Within r2SCAN meta-GGA, Ca-site Na (Na$_{Ca}$) in tetragonal ordered Sr$_{0.75}$Ca$_{0.25}$F$_2$ [I4/mmm] (1 out of 4) is found to have a cell length a of 5.715 Å, a c-axis length of 11.45 Å, a ⟨d$_{NN}$⟩ (dopant site, 8-fold coordination) of 2.507 Å and a volumetric strain based on volume per atom of 0.686 %.
Within r2SCAN+rVV10, Ti-site Co (Co$_{Ti}$) (site 2 of 2) in hexagonal ZnPbTi$_4$N$_2$ [P$\bar{6}$m2] (1 out of 16) is found to have a cell length a of 3.087 Å, a c-axis length of 13.44 Å, a ⟨d$_{NN}$⟩ (dopant site, 3-fold coordination) of 1.985 Å and a volumetric strain based on volume per atom of -0.229 %.
NbSn2S6 [R-3] was studied in r2SCAN+D3(BJ), where its cell length a equals 6.341 Å, its c-axis length equals 17.45 Å, its volumetric mass density equals 4.286 g/cm3, its nearest-neighbor distance averaged over all atoms equals 2.506 Å and its average interlayer spacing equals 5.815 Å.
Pd-site Mn (Mn$_{Pd}$) in hexagonal PdCu$_6$Zn [P$\bar{6}$m2] (1 out of 6) was studied in r2SCAN meta-GGA, where its cell length a equals 5.160 Å, its c-axis length equals 4.220 Å, its ⟨d$_{NN}$⟩ (dopant site, 12-fold coordination) equals 2.580 Å and its volumetric strain based on volume per atom equals -0.083 %.
Zr substituting for In in InTe [Fm-3m] (1 in 16) was studied in r2SCAN meta-GGA, where its cell length a equals 6.251 Å, its ⟨d$_{NN}$⟩ (dopant site, 6-fold coordination) equals 2.944 Å and its volumetric strain based on volume per atom equals 0.980 %.
Within r2SCAN meta-GGA, Sn-site Pb (Pb$_{Sn}$) (site 1 of 2) in tetragonal ordered Mg$_{0.5}$Hg$_{0.5}$SnAs$_2$ [I$\bar{4}$] (1 out of 8) is found to have a cell length a of 6.138 Å, a c-axis length of 12.01 Å, a ⟨d$_{NN}$⟩ (dopant site, 4-fold coordination) of 2.713 Å and a volumetric strain based on volume per atom of 0.758 %.
N-site Si (Si$_{N}$) (site 2 of 4) in trigonal ordered In$_{0.75}$Ga$_{0.25}$N [P3m1] (1 out of 16) was studied in r2SCAN meta-GGA, where its cell length a equals 3.483 Å, its c-axis length equals 11.54 Å, its ⟨d$_{NN}$⟩ (dopant site, 4-fold coordination) equals 2.433 Å and its volumetric strain based on volume per atom equals 3.852 %.
Se-site Pt (Pt$_{Se}$) (site 2 of 2) in γ-indium monoselenide [R3m] (1 out of 14) was studied in r2SCAN+D3(BJ), where its cell length a equals 4.004 Å, its c-axis length equals 24.66 Å, its ⟨d$_{NN}$⟩ (dopant site, 3-fold coordination) equals 2.619 Å and its volumetric strain based on volume per atom equals -3.763 %.
rhombohedral Fe$_5$Co$_2$Ni [R3m] was studied in r2SCAN meta-GGA, where its cell length a equals 4.014 Å and its c-axis length equals 19.71 Å.
Within r2SCAN meta-GGA, Nb-site Ta (Ta$_{Nb}$) in tetragonal Nb$_2$VAu [P4/mmm] (x_Ta = 25%) is found to have a cell length a of 3.241 Å, a c-axis length of 6.358 Å, a ⟨d$_{NN}$⟩ (dopant site, 14-fold coordination) of 2.973 Å and a volumetric strain based on volume per atom of -0.136 %.
Ga substituting for Si in ZnSiO3 [Ibam] (1 in 12) was studied in DFT (PBEsol), where its cell length a equals 9.348 Å, its b lattice parameter equals 10.90 Å, its c-axis length equals 5.531 Å, its ⟨d$_{NN}$⟩ (dopant site, 4-fold coordination) equals 1.807 Å and its volumetric strain based on volume per atom equals 0.631 %.
Within r2SCAN meta-GGA, Bi substituting for In (site 2 of 2) in Sc9In3N2 [P-3m1] (1 in 6) is found to have a cell length a of 6.355 Å, a c-axis length of 7.798 Å, a ⟨d$_{NN}$⟩ (dopant site, 12-fold coordination) of 3.196 Å and a volumetric strain based on volume per atom of 0.339 %.